r2SCAN run on In3Ga4P6As in Imm2, S substituting for P (site 3 of 6), 1 in 12 finished: substitution energy = 0.56 eV
PBEsol run on Sn2HfF8, Ga_{Sn} center in a sheet, 1 in 8 finished: substitution energy = 1.21 eV
PBEsol run on NaLaSn2O6 in P4/mmm, tetragonal finished: average volume per atom = 13.2 A^3/atom
r²SCAN+rVV10 run on (100)-oriented WMo2Co2 surface in I4mm, tetragonal, 10.8 Å film finished: magnetic moment per atom = 0.52 μB per atom
PBEsol run on (100)-oriented Ag2ZnSiO4 surface in I-4, tetragonal, 12.4 Å film finished: γ_surf = 0.79 J/m^2
HISS run on Pt8In2P in Cmmm, orthorhombic, Ge_{In} center, 1 in 6 finished: electronic DOS in a window of about ±0.4 eV centered on the Fermi energy = 0.283 states/eV per atom
PBEsol run on YMn2Ge2 in Fmmm, orthorhombic finished: average volume per atom = 16.1 A^3/atom
r2SCAN run on KMnSbI6 in P312, trigonal finished: average electron effective mass = 1.51 m_0
r2SCAN run on RuRh2Co in R-3m, rhombohedral finished: longitudinal sound velocity v_l (polycrystalline) = 5.699 km/s, polycrystalline transverse sound velocity = 2.731 km/s, Debye characteristic temperature from elastic data = 387.8 K
HSE06 run on orthorhombic calcium metastannate, Na_{Ca} center, 1 in 8 finished: calculated largest energy gap near the Fermi level = 3.582 eV, calculated E_gap (HOMO-LUMO) = 0.193 eV, total spin moment per cell = 1 μB, largest local magnetic moment (spin contribution) = 0.363 μB [expt.: undoped CaSnO3 (perovskite, Pnma): optical gap = 4.44 eV]
r2SCAN run on TiPt5P in P4/mmm, tetragonal, V_{Ti}^0 center, 28-atom cell, from the pure elements finished: E_form = 2.44 eV
HSE06 run on (110)-oriented Zr3Au surface in P4/mmm, tetragonal, 11.3 Å film finished: electronic DOS in a window of about ±0.2 eV centered on the Fermi energy = 0.857 states/eV per atom
r2SCAN run on LaY3Zn3Ga in R3m finished: enthalpy of formation = -0.44 eV per atom
r2SCAN run on Ru3Pd3Al2Ga4 in C2/m, monoclinic finished: average volume per atom = 13.8 A^3/atom
PET-MAD-S 1.6 (machine-learned potential) run on YZn2Al2 in I4/mmm, tetragonal finished: C44 = 59.15 GPa, Poisson's ratio ν_H in the Hill approximation = 0.246
PBE0 run on Ba2ZnN2 in I4/mmm, tetragonal finished: calculated largest energy gap near the Fermi level = 1.995 eV, calculated E_gap (HOMO-LUMO) = 1.995 eV